Computed values

Ta3Mo, (001) film, about 11 Å thick ({332} on the underlying cubic axes), with Hf for the outermost Ta by r2SCAN meta-GGA => density of states N(E) averaged over approximately EF ± 0.2 eV 0.911 states/eV per atom